DFT results

* NH2/NH-bearing a-Si3N4 + 3.4 HCl(ads)/nm² in a rearranged geometry, removal of one surface atom as NH3(g), A = 1.16 nm² per surface cell: RPBE//r2SCAN+rVV10 (remark: not checked against measurements; a rebuilt layer, which a real surface needn't reach; an upper bound; one patch of a glass that a learned potential made; the starting surface has a lower form) energy cost of removal at the easiest site found, with any ligands abstracted from the surface 0.48 eV
* initially bare GaAs(110), after adsorbing 17.7 F per nm², removal of one surface atom as GaF3(g), 1.35 nm² cell: r2SCAN+rVV10 (remark: not checked against measurements; a rebuilt layer, which a real surface needn't reach; an upper bound) energy cost of removal at the easiest site found, with any ligands abstracted from the surface 3.42 eV
* Ge(110):H with one H on every top-layer Ge atom, plus 4.4 adsorbed H per nm², removal of one surface atom as GeH2(g), A = 1.36 nm² per surface cell: RPBE//r2SCAN+rVV10 (remark: not checked against measurements; a rebuilt layer, which a real surface needn't reach; an upper bound) energy cost of removal at the easiest site found, with any ligands abstracted from the surface 1.58 eV
* O-adsorbed InP(110) (θ = 12.2 O/nm², initially adsorbate-free surface), removal of one surface atom as PO(g), A = 1.47 nm² per surface cell: RPBE//r2SCAN+rVV10 (remark: not checked against measurements; a rebuilt layer, which a real surface needn't reach; an upper bound) energy cost of removal at the easiest site found, with any ligands abstracted from the surface 5.53 eV
* 4H polytype SiC(11-20), adsorbed H coverage 1.9 nm⁻² on the initially clean surface, removal of one surface atom as SiH(g), A = 1.07 nm² per surface cell: HSE06//r2SCAN+rVV10 (remark: not checked against measurements; an upper bound) energy cost of removal at the easiest site found, with any ligands abstracted from the surface 9.30 eV